C10H14N2O4 (P-1) / r²SCAN+rVV10 / E_f: -0.33 eV/atom
ordered ScIn0.5Al0.5 (Pmmm) / r2SCAN meta-GGA / maximum ρλ over the transport axes: 27.1 ×10⁻¹⁶ Ω m²
CaNi2Al3 (P6/mmm) / r2SCAN meta-GGA / Ni quadrupolar coupling magnitude: 8.55 MHz / highest ν_NQR(Ni): 4.28 MHz / principal component of the electric field gradient at the aluminum site: 2.47 ×10²¹ V/m² / η of the EFG at Al: 0.83 / Al quadrupolar coupling magnitude: 8.74 MHz / highest ν_NQR(Al): 2.38 MHz
YZnSn (P6_3/mmc) / r2SCAN meta-GGA (remark: metallic, and in good metals electrons carry most of the heat) / carrier thermal conductivity at 300 K according to the Wiedemann–Franz law: 23 W/mK / K/μ: 1.45 / longitudinal sound velocity: 4.56 km/s / transverse speed of sound: 2.74 km/s / average sound velocity: 3.03 km/s / T_Debye: 316 K / minimal lattice thermal conductivity (k_min): 0.69 W/mK
NbMnGe (Pnma) / r2SCAN meta-GGA (remark: metallic, and in good metals electrons carry most of the heat) / K/μ: 1.49 / longitudinal sound velocity: 5.72 km/s / transverse speed of sound: 3.41 km/s / average sound velocity: 3.77 km/s / T_Debye: 455 K / minimal lattice thermal conductivity (k_min): 1.1 W/mK
KBaBiO4 (I4mm) / r²SCAN shifted to the HSE06 gap / n⊥c (λ = 589 nm): 2.09 / refractive index at 589 nm for light polarized along c: 2.20
ZnInVF6 (C2) / HSE06 hybrid DFT / theoretical E_gap: 3.23 eV
Y2Pd3AuSn4 (P-4m2) / r2SCAN meta-GGA / perceptual lightness L*: 75 / CIELAB a*: 1 / CIELAB b* (+ yellow, − blue): 4 / C*: 4
La4Mg (I4/m) / r2SCAN meta-GGA / average volume per atom: 34.2 A^3/atom
Pd4Pt4Zn (I4/mmm) / r2SCAN meta-GGA / N(EF) including spin-orbit coupling: 1.15 per eV per atom
RbCrP2Se2S5 (C2) / r²SCAN+rVV10 / splitting between the top valence band and the next same-spin band: 0.19 eV
NH4Be(NH3)F3·NH3 (P2_12_12_1) / r²SCAN+rVV10 shifted to the HSE06 gap / long-wavelength refractive index: 1.42 / high-frequency dielectric constant: 2.01 / n(589 nm): 1.42 / zero-frequency electronic birefringence Δn(0): 0.019 / birefringence value (Δn) at λ = 589 nm: 0.020 / Abbe value: 91